Task: estimate the DD-RSH-CAM result for Ga on the C site (GaC) in silicon carbodiimide nitride (Si2CN4) (Aea2) (remark: this charge state isn't settled).
Answer: distance from the Ga atom to its nearest neighbour, N (charge +3) 1.85 Å, displacement of the Ga atom from the lattice site (charge +3) 2.33 Å, distance from the Ga atom to its nearest neighbour, N (charge +2) 1.85 Å, displacement of the Ga atom from the lattice site (charge +2) 1.84 Å, distance from the Ga atom to its nearest neighbour, N (charge +1) 1.78 Å and displacement of the Ga atom from the lattice site (charge +1) 1.01 Å